{"formula": "tetragonal Ti2ZrHf2N5", "sg": "I4/mmm", "case": "-0.75% biaxial strain in the (001) plane", "xc": "DFT (PBEsol)", "near-Fermi-level density of states (DOS, window half-width ≈ 0.2 eV) [states/eV per atom]": 0.381, "strain-induced change in total energy [meV per atom]": 2.730, "mean in-plane stress σ∥ (positive = tensile) [GPa]": -5.415}
{"formula": "orthorhombic Ga5Cd3", "sg": "Pmm2", "xc": "LDA (VWN)", "near-Fermi-level density of states (DOS, window half-width ≈ 0.2 eV) [states/eV per atom]": 0.361}
{"formula": "rhombohedral SnIn3Au2", "sg": "R3m", "case": "+1% uniaxial strain along [1-100]", "xc": "DFT (PBEsol)", "near-Fermi-level density of states (DOS, window half-width ≈ 0.2 eV) [states/eV per atom]": 0.357, "strain-induced change in total energy [meV per atom]": 0.393, "σ (uniaxial, tension positive) [GPa]": 0.515}
{"formula": "tetragonal NbFePb2O6", "sg": "P4/mmm", "xc": "DFT (PBEsol)", "near-Fermi-level density of states (DOS, window half-width ≈ 0.2 eV) [states/eV per atom]": 0.295, "spin polarization P close to the Fermi level [%]": -39.36, "largest local spin magnetic moment μ_spin [μB]": 3.108, "measured": "PbFe0.5Nb0.5O3 (alloy, rhombohedral perovskite, R3): ordered moment = 0.8 μB (polycrystal, for Fe, 77 K, neutron diffraction)"}